Computed values

We ran rev-vdW-DF2 on Rh(211): cyclo[C(CHCH₃)CHCHCHCH]* → cyclo[C(CHCH₂)CHCHCHCH]* + H* and found that its C-H distance in the transition state (breaking bond) is 1.37 Å, its magnitude of the transition state's imaginary frequency (rigid slab) is 441 cm-1, its net Bader charge on the adsorbate in the transition state is -0.21 e and its zero-point correction to the forward barrier is -0.13 eV.

We ran r²SCAN+rVV10 on tetragonal (P42/nmc) ZrO2 with Ge on 9.38% of the cation sites (stress-free, one quasi-random Zr29Ge3O64 cell) and found that its density is 6.047 g/cm³.

When the Oᵢ-C_Al complex in alpha-Al₂O₃ in R-3c, no. 167 (charge -3, C1 symmetry, local vibrational mode: the 3rd highest of 3) is calculated with r²SCAN, the share of the mode's kinetic energy (on an O 1.27 Å from the defect's C) is 0.39, the share of the mode's kinetic energy (on the defect's O) is 0.33, the share of the mode's kinetic energy (on the defect's C) is 0.14, the share of the mode's kinetic energy (on an Al 1.86 Å from the defect's C) is 0.07 and the angle of the motion from the c axis (for the defect's O) is 30 degrees.

We ran optB88-vdW//r²SCAN+rVV10 on the reaction [C6H6N]* + Ru(tmm)(CO)3 → [C6H6N]Ru(tmm)(CO)2* + CO (Ru(tmm)(CO)3 = tricarbonyl(trimethylenemethane)ruthenium) at a full inhibitor layer of aniline (bound by aniline + OH* → C6H6N* + H2O; 2.7 per nm²) on a-TiO₂ with an OH site density of 4.1 sites/nm² (1.46 nm² periodic slab model) (remark: not checked against measurements; one patch of a glass that a learned potential made; the separated products may be too high) and found that its reaction energy (from the separated reactants to the separated products) is 0.07 eV.

When a Ga atom (bonded to 4 O; 3.94 Å from the defect) at an O vacancy holding one H (charge +1; as H on metal; the missing O was bonded to 2 In and 2 Zn; nearest metals Zn at 1.8 Å, Zn at 1.9 Å, In at 2.2 Å, In at 2.6 Å and Ga at 3.4 Å) in a-In–Ga–Zn–O with cation ratio In:Ga:Zn = 2:1:2 is calculated with HSE06 on r²SCAN geometries (remark: such values missed their lab check; a learned potential made the glass), the quadrupole coupling C_Q of ⁷¹Ga is -9.5 MHz.

When the second intermediate in the aqueous cleavage of the Si-O bond of SiF3-OB(OH)2 (a cluster model of borosilicate glass) by HF with H3O⁺ (3 further explicit waters, etchant at 1 mol/L, its parts already together, associative path; at this point: adduct) is calculated with B3LYP-D4/C-PCM, the Si-O distance (bond to the leaving group) is 1.949 Å.

When a vacancy of N in beta-Si3N4 in P63/m (on the N site with 3 Si neighbours at a mean 1.74 Å, net spin 0 μB at charge -1 and 1 μB at charge -2, in a metastable form at charge -2) is calculated with r²SCAN (remark: such energies were too low in their lab check), the vertical photoionization energy (electron release from charge -2) is 1.52 eV and the vertical emission energy if radiative (hole capture at charge -2) is 3.46 eV.

When a vacancy of C next to a vacancy of C in 4H-SiC in P63mc (on the quasi-cubic site of C and the quasi-cubic site of C, net spin 0 μB at charge 0 and 1 μB at charge -1) is calculated with r²SCAN (remark: such energies were too low in their lab check), the vertical emission energy if radiative (electron capture at charge 0) is 0.28 eV, the vertical photoionization energy (electron release from charge -1) is 1.10 eV, the vertical emission energy if radiative (hole capture at charge -1) is 1.51 eV and the vertical photoionization energy (hole release from charge 0) is 2.33 eV.

When the reaction RhCl(CO)₂* + AlI₃* → AlClI₃* + Rh(CO)₂* on the Al/Rh-terminated RhAl(110) surface is calculated with harmonic transition-state theory on rev-vdW-DF2 (remark: this method missed its lab check on barriers; close to its periodic image, so may depend on the cell's size; no saddle, as the path falls straight to the products), the log10 of the forward rate constant in s⁻¹ (200 °C, per site at unit coverages) is -10.8, the log10 of the forward rate constant in s⁻¹ (300 °C, per site at unit coverages) is -6.6, the log10 of the forward rate constant in s⁻¹ (400 °C, per site at unit coverages) is -3.8 and the log10 of the backward rate constant in s⁻¹ (300 °C, per site at unit coverages) is -9.7.

We ran B3LYP-D4/C-PCM on the first transition state in the aqueous cleavage of the Si-H bond of Si(OH)3-H by OH⁻ (3 further explicit waters, etchant at 1 mol/L, associative path; at this point: Si-O forms) and found that its Si-H distance (bond to the leaving group) is 1.469 Å, its magnitude of the imaginary frequency is 136 cm-1, its Si-O distance (forming bond) is 2.504 Å and its angle between the forming bond and the bond to the leaving group is 76 degrees.

When a Ga atom (neighbours O at 1.85, 1.89 and 1.91 Å; nearest metal Ga at 3.04 Å; 1.89 Å from the defect) with the most spin in its sphere at an O vacancy (charge +1; the missing O was bonded to 2 Ga and 1 Zn; nearest metals Ga at 1.9 Å, Ga at 2.0 Å, Zn at 2.5 Å, Ga at 3.0 Å and Ga at 3.2 Å) in amorphous gallium-zinc oxide (5:1 Ga:Zn) is calculated with r²SCAN (remark: a learned potential made the glass; this form is never the stable one in HSE06), the net s spin on the atom (in its PAW sphere) is 0.100 electrons, the net p spin on the atom (in its PAW sphere) is 0.085 electrons and the net d spin on the atom (in its PAW sphere) is 0.015 electrons.

We ran optB88-vdW//rev-vdW-DF2 on Ru(10-15): CHCCHC* → 2 CHC* (remark: the same calculation in rev-vdW-DF2 missed its lab check) and found that its activation barrier from the adsorbed reactant is 1.09 eV.

We ran CCSD(T)//PBE0-D3(BJ) on the gas-phase reaction Al(CH3CH(CH2)CH3)2(Me-amd) → Al(CH3CH(CH2)CH2)(Me-amd) + CH3CH(CH3)CH3 (Me-amd: N,N'-dimethylacetamidinate) (remark: not checked against measurements) and found that its reaction enthalpy at 298 K is 93.4 kJ/mol.

When the aqueous cleavage of the Si-Si bond of SiH2-SiH2 in the ring SiH2(SiH2)3 (a cluster model of amorphous silicon) by HF (with 3 extra explicit water molecules and 1 M etchant, via an associative route other than the lowest route identified) is calculated with r²SCAN-D4/SMD//B3LYP-D4 (remark: this method missed its lab check), the Gibbs energy barrier at 25 °C (largest rise from the reactants or any minimum reached first) is 84.2 kJ/mol.

We ran HSE06 on the Ruᵢ defect in Si-I (charge -1, spin 1/2, about D2d symmetry, nucleus: Si with 4 Si at 2.35 to 2.36 Å, 4.48 Å from the atom with the most spin, mean of 4 alike) and found that its net spin on the atom (in its Voronoi cell) is 0.003 electrons and its net p spin on the atom (in its PAW sphere) is 0.001 electrons.

When Cl substituting for Ti at the metastable form of the coincidence interface of C54 TiSi2(001) with N-terminated TiN(111) (one solute per 1.38 nm² of interface, 7:19 surface-cell match, rotation angle 4.2°, TiN under -3.1% and -3.6% in-plane strain, a shortest, c longest) is calculated with r²SCAN (remark: not checked against measurements; an idealized interface, with no sites tried inside the TiN; the clean interface may be only metastable; the solute relaxes over 1 Å off that site), the segregation energy from a substitutional site in bulk TiSi2 (negative if bound) (most stable site) is -2.64 eV.